Calculated properties

Task: estimate the hybrid DFT (HSE06) result for Rb$_{16}$W$_7$O$_{29}$ (P1).
Answer: theoretical energy band gap 2.66 eV

Q: What does hybrid DFT (HSE06) give for Cd$_5$Se$_4$S (P3m1)?
A: The theoretical energy band gap is 1.57 eV.

Q: What does hybrid DFT (HSE06) give for half-Heusler ZrPdGe?
A: The theoretical energy band gap is 0.89 eV.

Task: estimate the HSE06+D3 result for aluminium thiophosphate (I$\bar{4}$).
Answer: theoretical energy band gap 3.29 eV